| compound | space group | theory | result |
|---|---|---|---|
| ScAuO2 | P6_3/mmc, #194 | r²SCAN+D3(BJ)-ATM | mean atomic volume 14 Å3/atom |
| K2PbSe2 | P-3m1, #164 | DFT-PBEsol | computed minimum direct band gap 1.516 eV |